r2SCAN+U predicts that plutonium fluoride (Pu3F8) [No. 221] has a Bader partial charge averaged over Pu sites of 2.15 e and a Bader partial charge averaged over F sites of -0.81 e.
r2SCAN+rVV10 gives C12H18N4 [No. 14] an average electron effective mass of 5.20 mₑ.